Simulation summary

Calculations on the reaction Ru(EtCp)2 → C14H17Ru* + H* (by C-H scission; Ru(EtCp)2 = bis(ethylcyclopentadienyl)ruthenium) at a full inhibitor layer of butyl(dimethylamino)dimethylsilane (bound by SiMe2(nBu)(NMe2) → SiC8H20N* + ½ H2; 1.9 per nm²), less one molecule per cell, on pristine Ru(0001) (slab cell with a surface area of 1.57 nm²) with r2SCAN+rVV10 (remark: an unconfirmed saddle; the inhibitors move aside, over an unknown barrier) yield a Bader charge of the reacting Ru atom at the transition state of 0.08 e, a Bader charge of the reacting C atom at the transition state of -0.29 e and a Bader charge of the reacting H atom at the transition state of 0.00 e.